Simulation summary

According to HSE06 hybrid DFT, the Ga–F complex (Ga_Zr–F_O) in monoclinic ZrO₂ (charge +1, spin 1/2, on the O site with 3 Zr at a mean 2.09 Å, about C1 symmetry, nucleus: Zr with 7 O at 2.03 to 2.30 Å, 2.3 Å from the atom with the most spin) (remark: a lower, rearranged state exists; the isotropic part lacks core polarization) has a ⁹¹Zr dipolar hyperfine term T (A∥ = a_iso + 2T) of 0.52 MHz.